The (2 0 -1) face of monoclinic Ba2Ta6O15(TeO3)2 (C2/m) (terminated by half a plane of O over 3 O, from the bulk band edges) was studied in DFT-r2SCAN, where its ionization potential equals 6.96 eV.
Within DFT-r2SCAN, paired Cu-on-In and In-on-Cu antisites in hexagonal LaCuIn (P-62m) (charge: 0) is found to have a swap energy ΔE_swap for two nearby atoms of 0.87 eV.